Formula, Symmetry, Case, Functional, Remark, Vacuum work function [eV]
BiSc2O2, I4/mmm, "(101) facet, 10.5 Å film", r2SCAN+D3(BJ)-ATM, -, 2.6
GaFeMn, I4mm, "(110) facet, 5.5 Å film", r2SCAN, doubtful, 4.0
C54 TiGe2, Fddd, "(001) surface, 8.7 Å film", r2SCAN+rVV10, -, 4.1
Al2RhRu2Nb, P4mm, "(110) facet, 8.6 Å film", HSE06, -, 4.6
Ga3Rh2RuSc3, P-62m, "(10-10) facet, 6.3 Å film", PBEsol, -, 3.8
Ga2In2Se3Te, -, "neutral vacancy on the gallium sublattice (next to 1 In, 1 Se and 2 Te) in a sheet, 32-atom cell", HSE06, doubtful, 6.1
SnCuSb, F-43m, "(110) facet, 9.1 Å film", TASK, -, 4.3
Ir5Ru, Cmmm, "(100) facet, 3.8 Å film", r2SCAN, -, 5.6